DFT results

At the hybrid DFT (HSE06) level, substitutional silicon on the boron site (Si_B) in cubic boron monoarsenide in No. 216 (global-minimum configuration found for each charge state) (remark: not checked against measurements) shows a change in formation energy at a hydrostatic volume change of -1.5% (charge +1, Fermi level at the valence band top) of 193 meV, a change in formation energy at a hydrostatic volume change of +1.5% (charge +1, Fermi level at the valence band top) of -187 meV, a change in formation energy at -2% biaxial strain in the (001) plane (charge +1, Fermi level at the valence band top) of 504 meV, a change in formation energy at +2% biaxial strain in the (001) plane (charge +1, Fermi level at the valence band top) of -184 meV, a change in formation energy at -1% strain under uniaxial stress along [110] (charge +1, Fermi level at the valence band top) of 166 meV and a change in formation energy at +1% strain under uniaxial stress along [110] (charge +1, Fermi level at the valence band top) of -46 meV. According to hybrid DFT (HSE06), Pca21-phase HfO2 in which Zr fills adjacent cation planes normal to a in turn, on 50% of the cation sites (supercell of Hf16Zr16O64, σij = 0 for all components) has a computed band gap (counting any defect levels) of 5.73 eV. At the HSE06 on r2SCAN geometries level, an O atom (bonded to 2 In, 1 Ga and 1 Zn; 2.63 Å from the defect) at interstitial H (charge +1; as a hydroxyl; nearest metals Zn at 2.4 Å, In at 2.6 Å, Zn at 2.6 Å, Zn at 2.8 Å and In at 2.9 Å) in InGaZnO4 (amorphous, low density, 5.24 g/cm³) (remark: such values missed their lab check; a learned potential made the glass) shows a quadrupole coupling C_Q of ¹⁷O of 3.34 MHz. At the r2SCAN+rVV10 level, the reaction Si-O + H2O → Si-OH + H-O of one molecule with one Si-O bond in amorphous SiO2 network averaging 1/6 OH group per Si atom (model stoichiometry Si36O75H6) (at the saddle point for breaking one 1.63 Å bond between the attacked Si (bonded to 4 O) and the leaving O (bonded to 2 Si, bond angle 138°), selected for its low transition state) (remark: the glass is a bond-switching model) shows an imaginary wavenumber with the rest of the glass held still of 662 cm-1, a distance from the attacked Si to the leaving O of 2.01 Å, a distance from the attacked Si to the molecule's O of 1.76 Å, a distance from the molecule's O to the transferred H of 1.12 Å and a distance from the leaving O to the transferred H of 1.31 Å. At the DFT (r2SCAN) level, an In atom (neighbours O at 2.08, 2.14, 2.20, 2.30 and 2.57 Å; H at 1.77 Å; nearest metal Ga at 3.05 Å; 1.77 Å from the defect) at an O vacancy holding one H (charge -1; as H on metal; the missing O was bonded to 4 In; nearest metals In at 2.0 Å, In at 2.1 Å, In at 2.2 Å, In at 2.8 Å and Ga at 3.3 Å) in amorphous In-Ga mixed oxide with a molar In-to-Ga ratio of 1:2 (remark: not checked against measurements; a learned potential made the glass; metals trap two of the electrons, and in HSE06 such forms are almost never as stable as charge +1; without the cell's charged background, about 0.2 eV higher per unit of positive charge; with the core hole its sign may differ) shows an initial-state In 1s binding-energy shift (relative to its element's mean in the defect-free film) of -0.14 eV and an initial-state In 1s binding-energy shift (relative to the same atom without the defect) of -0.45 eV. At the harmonic transition-state theory on r2SCAN+rVV10//rev-vdW-DF2 level, Ru(CH2C(CH)CH2)(C6H6)* → Ru(C6H6)* + CH2C(CH)CH2* on Ru(0001) (remark: the same calculation in rev-vdW-DF2 missed its lab check on barriers) shows a log10 of the forward rate constant in s⁻¹ (200 °C) of 9.6, a log10 of the forward rate constant in s⁻¹ (300 °C) of 10.2, a log10 of the forward rate constant in s⁻¹ (400 °C) of 10.6 and a log10 of the backward rate constant in s⁻¹ (300 °C, per site at unit coverages) of 9.0. At the B3LYP-D4/C-PCM level, the second intermediate in the aqueous cleavage of the Si-O bond of Si(OH)3-OAl(OH)3⁻ (a cluster model of a silicate of Al) by water (helped by H3PO4) (3 further explicit waters, etchant at 1 mol/L, associative path; at this point: adduct) shows a Si-O distance (bond to the leaving group) of 1.854 Å. According to RPBE ΔSCF on r2SCAN+rVV10 geometries, a Br atom (in Br2Si; bonded to Si, and to Ir of the surface) of reacted SiBr4 (split into Br2Si (on Ir) and 2 × Br (on Ir)) on bare Ir(111) (coverage 0.98 per nm²) (remark: not checked against measurements; other products may be lower) has a core-level Br 3d5/2 binding-energy shift (relative to Br bonded to Si in gaseous SiBr4, after adding the adsorbate-free surface's work function) of -2.05 eV. At the r2SCAN+rVV10 + harmonic transition-state theory on rescaled rev-vdW-DF2 geometries and vibrations level, subsurface H migration toward the (111) surface of Pd (θ_H = 1.7 atoms/nm², lowest minimum 2.15–4.3 Å deep → lowest subsurface minimum ≤ 2.15 Å deep, tunneling excluded) shows a log10 of the rate constant in s⁻¹ (200 °C) of 9.7, a log10 of the rate constant in s⁻¹ (300 °C) of 10.1 and a log10 of the rate constant in s⁻¹ (400 °C) of 10.4. According to optB88-vdW//rev-vdW-DF2, the reaction Rh(C2H4)2Cp(g) + 18 H2O(g) → Rh(s) + 9 CO2(g) + 49/2 H2(g) (remark: this method missed its lab check, putting depositions too far uphill) has an electronic reaction energy of 6.49 eV, a reaction free energy with each gas at 1 bar (200 °C) of -5.03 eV, a reaction free energy with each gas at 1 bar (300 °C) of -6.54 eV and a reaction free energy with each gas at 1 bar (400 °C) of -8.12 eV. According to ωB97M-V//ωB97X-D3(BJ), the gas-phase ion-pair formation e⁻ + Mo(cod)(CO) → Mo(CO)⁻ + cod⁺ + e⁻ (cod: 1,5-cyclooctadiene) (remark: not checked against measurements; the double hybrid and the other functionals disagree; a ground state's spin is unsure; spin-contaminated) has a thermochemical threshold energy at 0 K of 10.34 eV. According to PBEsol ΔSCF on r2SCAN+rVV10 geometries, a surface O atom (bonded to H and Si, and to B of the adsorbate; donating an H bond to O; level with the adsorbate-free surface's top heavy atom) beside intact adsorbed BF3 on 4H-SiC(0001) surface with one OH bonded to each topmost Si atom (1.02 nm⁻² coverage) (remark: its lab check passed, but had no case like this; an idealized termination) has a core-level O 1s binding energy (from the vacuum level of the adsorbate-free surface, calibrated to one measured line) of 537.82 eV. According to DFT (r2SCAN), the (10-16)[1-210] symmetric tilt grain boundary in hcp Os has a shortest Os-Os distance of 2.58 Å. According to harmonic transition-state theory on r2SCAN+rVV10//rev-vdW-DF2, the reaction Pt(MeCp)* + H* → Pt* + MeCpH* on Si-terminated PtSi(011) (axes b < a < c) (MeCpH: 1-methylcyclopentadiene) (remark: the same calculation in rev-vdW-DF2 missed its lab check on barriers; the saddle is only one stage's, and another may be higher; DFT didn't follow the whole path; the saddle is mainly another motion than the bond's breaking) has a log10 of the forward rate constant in s⁻¹ (200 °C, per site at unit coverages) of -10.6, a log10 of the forward rate constant in s⁻¹ (300 °C, per site at unit coverages) of -6.9, a log10 of the forward rate constant in s⁻¹ (400 °C, per site at unit coverages) of -4.2 and a log10 of the backward rate constant in s⁻¹ (300 °C, per site at unit coverages) of -2.7. According to r2SCAN on r2SCAN+rVV10 geometries, the reaction Hf-O + H2O → Hf-OH + H-O of one molecule with one Hf-O bond in amorphous phase of HfSiO4 (one typical site with d(Hf–O) = 2.24 Å, CN(attacked Hf) = 6 O, CN(leaving O) = 1 Si + 2 Hf, angles at O = 104° and 127° to this bond) (remark: the same calculation in r2SCAN+rVV10 missed its lab check on reaction energies; a learned potential made the glass; other bonds change too; the search is unsure in glasses with a metal; the attacked bond doesn't fully break) has a reaction energy (from the free gas and the empty glass, negative if favourable) of -0.06 eV. According to HSE06 on r2SCAN+rVV10 geometries, antipolar orthorhombic (Pbca) ZrO2 with Gd on 6.25% of the cation sites and compensating vacancies on 1.56% of the O sites (clamped to the polar phase's (111) plane at +1% biaxial strain, in its own lowest orientation, one quasi-random Zr30Gd2O63 cell) (remark: not checked against measurements; 4f levels left out) has a computed band gap (counting any defect levels) of 5.02 eV. According to hybrid DFT (HSE06), a carbon–carbon defect pair (C_O–C_O) in baddeleyite-type hafnium dioxide (charge +1, spin 1/2, on the O site with 3 Hf at a mean 2.08 Å and the O site with 3 Hf at a mean 2.08 Å, about C1 symmetry, nucleus: Hf with 6 O at 2.04 to 2.25 Å and 1 C at 2.33 Å, 3.25 Å from the atom with the most spin) (remark: hardly checked against measurements for such a metal; the orbital term is left out, and may be large; the isotropic part lacks core polarization) has a principal ¹⁷⁷Hf hyperfine value (smallest in size) of 52.2 MHz, a principal ¹⁷⁷Hf hyperfine value (middle in size) of 53.0 MHz and a principal ¹⁷⁷Hf hyperfine value (largest in size) of 66.3 MHz. According to PBEsol ΔSCF on r2SCAN+rVV10 geometries, a surface Mo atom (bonded to 10 Mo, and to P of the adsorbate; level with the adsorbate-free surface's top heavy atom; one of 2 alike) beside reacted PCl3 (split into P (on Mo) and 3 × Cl (on Mo)) on uncovered (110) face of molybdenum (0.89 nm⁻² coverage) (remark: its lab check passed, but had no case like this; other products may be lower) has a core-level Mo 3d5/2 binding energy (from the Fermi level, calibrated to one measured line) of 227.68 eV and a core-level Mo 3d5/2 binding-energy shift (relative to the substrate's own line) of -0.21 eV. At the HSE06 (partly with r2SCAN force constants) + T-matrix and Boltzmann transport level, substitutional calcium on the silicon site (Ca_Si) in zinc-blende Ge0.5Si0.5 (off-center calcium in the -2 charge state, ordered host model, no scattering by free electrons or holes) (remark: the same calculation in r2SCAN missed its lab check on dopants that give free carriers; from a small supercell, whose images affect the defect strongly; the real, disordered material conducts heat much less well) shows a lattice thermal conductivity at 300 K (1e17 defects/cm³) of 131 W/(m K), a lattice thermal conductivity at 300 K (1e18 defects/cm³) of 118 W/(m K), a lattice thermal conductivity at 300 K (1e19 defects/cm³) of 80.4 W/(m K) and a lattice thermal conductivity at 300 K (1e20 defects/cm³) of 34.6 W/(m K). According to r2SCAN+rVV10, the etch step (*Si)3Si• + CHF3(g) → (*Si)3SiF + CHF2(g) (the dangling bond taking F from CHF3) on H-covered Si(111) with one adatom bound to each topmost Si (1.15 nm² supercell) (remark: not checked against measurements) has an adsorption energy before reaction (negative if bound) of -0.15 eV, a reaction energy (from the separated reactants to the separated products) of -0.38 eV, a reaction energy (from the separated reactants to the adsorbed products, before desorption) of -0.53 eV and a desorption energy of the gaseous product of 0.16 eV. At the rev-vdW-DF2 level, an ordered monolayer of the aminosilane C11H19NSi (O-H* + R-SiMe2(NMe2) → O-SiMe2R* + HNMe2, R = benzyl) on α-cristobalite SiO2(101) with 4.9 single silanols per nm² (2.45 molecules per nm², 2 per cell) shows a mean number of bonds to the surface of 1 per molecule and a mean bond length from the molecule's Si to the surface's O of 1.69 Å. According to r2SCAN+rVV10, a substrate-free film of 3 cation layers cut parallel to (10-10) from a wurtzite-type GaN crystal (P63mc) (bare surfaces) (remark: not checked against measurements) has a mean bond length of N bound to 3 cations (at the surface) of 1.86 Å, a mean Bader charge of N bound to 3 cations (at the surface) of -1.54 e, a mean bond length of N bound to 4 cations (at the surface) of 1.94 Å and a mean Bader charge of N bound to 4 cations (at the surface) of -1.59 e. According to CCSD(T)//ωB97X-D3(BJ), gaseous RhCl (name: rhodium monochloride) (remark: not checked against measurements) has a vertical ionization energy of 9.07 eV, an adiabatic ionization energy of 8.95 eV, a vertical electron affinity of 1.51 eV, an adiabatic electron affinity of 1.58 eV and an anion vertical detachment energy of 1.60 eV. According to LAK on r2SCAN geometries, an O atom (bonded to 3 In; 3.78 Å from the defect) at an O vacancy (charge +2; the missing O was bonded to 3 In; nearest metals In at 2.4 Å, In at 2.6 Å, In at 2.9 Å, In at 2.9 Å and Zn at 3.2 Å) in non-crystalline In–Ga–Zn oxide with [In]:[Ga]:[Zn] = 10:1:1 (remark: such values missed their lab check; a learned potential made the glass) has a quadrupole coupling C_Q of ¹⁷O of 4.71 MHz.